Simulation summary

## Σ19 (331)[1-10] symmetric tilt grain boundary in rock-salt TiC
r2SCAN meta-GGA results
closest C-C approach: 1.35 angstrom
closest C-Ti approach: 2.02 angstrom
closest Ti-Ti approach: 2.80 angstrom